First-principles data

With HSE06 at r2SCAN's lattice, we obtain for an interstitial C atom (C<sub>i</sub>) in β-silicon nitride (charge +3, Cs symmetry, local vibrational mode: the 3rd highest of 3, in a phonon gap) (remark: its lab check passed, but had no case like this; may lie within the host's longitudinal optical band) an ω<sub>harm</sub> of 772 cm⁻¹.
Calculations on a gain peak (mostly the antisymmetric deformation of CH3 bonded to C) in the infrared difference spectrum (after less before, reacting groups only, field normal to the surface, 20 cm-1 line width) of the step Si-H* + Si(nPr)Cl3 → Si-Si(nPr)Cl2* + HCl on Si(100)-(2×1), with one H on each dimer atom (1.2 nm² cell) with r2SCAN+rVV10 (remark: the product may have lower forms) yield a harmonic vibrational wavenumber ν̃ of 1486 cm⁻¹.
Calculations on the band of the N-C stretch of CH3 bonded to N (mixed with the C-C stretch of CH3 bonded to C; 2 modes per cell) at the reacting site after the step O-H* + O-Hf(NEtMe)3* → (O)2Hf(NEtMe)2* + HNEtMe (earlier: Hf(NEtMe)4 binds at O-H and loses NEtMe as HNEtMe) on a-SiO<sub>2</sub> (4.1 OH/nm²) (1.5 nm² cell) with rev-vdW-DF2 (remark: such values missed their lab check in r2SCAN+rVV10; one small patch, and a learned potential made the glass; the product may have lower forms) yield an intensity-weighted band center in the harmonic approximation of 967 cm⁻¹.
Calculations on Al on Hf's site next to N on O's site in monoclinic HfO2 [P21/c] (charge +3, at a 3-fold site of O, C1 symmetry, local vibrational mode: the 2nd highest of 2, an asymmetric O-N-O stretch) with PBEsol at r2SCAN's lattice (remark: its lab check passed, but had no case like this) yield an ω<sub>harm</sub> of 980 cm⁻¹.
With rev-vdW-DF2, we obtain for the band of the rock of GeH3 bonded to Ge (2 modes per cell) at the reacting site after the step GeH4(g) → GeH3* + H* (at two bonded surface atoms (bare Ge and bare Ge)) on Ge(110) with adsorbed H covering the rest of the surface (1.4 nm² cell) (remark: the product may have lower forms) an intensity-weighted band center in the harmonic approximation of 436 cm⁻¹.
With DFT-r2SCAN, we obtain for a H–C defect pair (H<sub>i</sub>–C<sub>O</sub>) in corundum (aluminium oxide) (charge +3, C1 symmetry, local vibrational mode: the highest of 4, mainly a stretch of C-H) an ω<sub>harm</sub> of 3317 cm⁻¹, a harmonic wavenumber with deuterium substituted for the hydrogen atom of the defect of 2427 cm⁻¹ and a harmonic wavenumber ν̃ with the defect's carbon-12 atom replaced by carbon-13 of 3308 cm⁻¹.